Simulation summary

r2SCAN+rVV10 predicts that MnFeSb (P4/nmm) has a net magnetic moment μ of 0.00 Bohr magnetons per atom.